Simulation summary

Crystal & Symmetry & Case & experiment & Functional & Remark & Result \\
\hline
Ir2Cu3 & R-3m & (01-15) surface & - & GGA-PBEsol & - & work function Φ 5.28 eV \\
CsLiZrS3 & Cmcm & - & - & HSEsol & - & atomic volume 23.6 Å3/atom \\
Na2ScIn3Te6 & I4/mcm & - & - & r2SCAN+rVV10 & - & ΔE_f -0.75 eV/atom \\
NaBC & P63/mmc & - & - & r2SCAN+rVV10 & - & atomic volume 9.4 Å3/atom \\
Ba2Hf7O16 & R-3 & - & - & HSE & - & calculated VBM–CBM gap 5.71 eV \\
AgZn2InSe4 & I-4 & - & - & r²SCAN & - & ΔE_f -0.68 eV/atom \\
CsMgAlF6 & Imma & - & - & r²SCAN & - & modulus of elasticity in shear 43 GPa; E-modulus 106 GPa \\
Mg3N2 & R3m & - & Mg3N2 (Ia-3): density = 2.71 g/cm³ (specific gravity), cohesive energy = 439.58 kcal/mol (0 K) & r²SCAN & - & density ρ 2.67 g cm⁻³; E_hull (compound itself excluded from the hull) 101 meV atom⁻¹; atomization energy per atom 3.76 eV/atom \\
MgTiN2 & I-42d & - & - & r²SCAN & - & bulk modulus B 151 GPa \\
Li2NiSi(101) surface & P42/mmc & no spin & - & r²SCAN & - & specific surface energy 0.97 J/m^2 \\
HgGe2Si2O7 & P-1 & gap: HSE06, wavelength: 589, thickness: 500 & - & r2SCAN with independent particles and HSE06's gap, where absorption reaches 1 per μm & by direct transitions alone, 0.17 eV above the indirect gap & optical absorption edge taken at α = 1 μm⁻¹ 4.50 eV \\
NbNCl & Pmmn & - & - & r²SCAN & - & difference in %R between polarizations (λ = 633 nm) 75 points; imaginary part of the interband dielectric function averaged over 800–2500 nm 3.3; volume-normalized absorption cross-section of a small spherical particle in water, averaged over λ = 700–1350 nm 3.2 μm² per μm³; volume-normalized absorption cross-section of a small spherical particle in water, averaged over λ = 400–700 nm 20.8 μm² per μm³ \\